Crystal; System; Method; Remark; ¹⁷O quadrupolar coupling constant C_Q [MHz]
amorphous InGaZnO4 of low density (5.24 g/cm³); O atom (bonded to 2 In and 2 Zn at 2.03 to 2.30 Å), defect-free, quenched sample 2; LAK on r2SCAN geometries; "such values missed their lab check; a learned potential made the glass; the sign means little, as η is near 1"; -1.91